DFT results

crystal  case  theory  distance from the antimony centre to a ligand hydrogen atom [Å]  distance from the antimony centre to a ligand carbon atom [Å]  θ(C–Sb–C) [degrees]  angle subtended at Sb by C and H [degrees]
gaseous SbH(tBu)2  name: bis(tert-butyl)hydridoantimony  ωB97X-D3(BJ)  1.709  2.178  106  94